Compound	Symmetry	Case	Theory	Remark	Surface energy [J/m2]
In2Ga3AsSb4	Imm2	(100) surface, 8.7 Å film	DFT (PBEsol)	-	0.48
TaMnFeSn(110) slab	F-43m, cubic	12.9 Å thick film	r²SCAN+rVV10	-	1.69
AuCu2(110) slab	I4/mmm, tetragonal	8.6 Å thick film	DFT (r2SCAN)	-	1.21
Ti2InN(11-20) slab	R-3m, rhombohedral	6.1 Å thick film	DFT (PBEsol)	-	1.97
Mg5STe4	I-4m2	(100) surface, 9.0 Å film	DFT (PBEsol)	doubtful: the cells may differ in a second way, such as a distortion that only some of them made, so their differences needn't come from the stated change	0.38
RhCoAl2(110) slab	Fm-3m, cubic	12.3 Å thick film	DFT (r2SCAN)	-	2.14
Ag2SiTe3	P21/c	(010) surface, 3.6 Å film	PET-OMAD-S (machine-learned potential)	-	0.30
MgZn2Se2Te(100) slab	Imm2, orthorhombic	6.2 Å thick film	r²SCAN+SOC	doubtful: it includes the strain energy of another functional's geometry	0.39
Y2Sc2CSn2(100) slab	I4/mmm, tetragonal	11.2 Å thick film	DFT (r2SCAN)	-	1.52
Mn(0001) slab	P63/mmc, hexagonal	9.9 Å thick film	MACE-MPA-0 (machine-learned potential)	-	2.28
MgRhPdZn(110) slab	F-43m, cubic	4.3 Å thick film	PET-OMAD-S (machine-learned potential)	-	1.46
Sc2AuAl3	P63/mmc	(10-10) surface, 9.3 Å film	DFT (r2SCAN)	-	1.38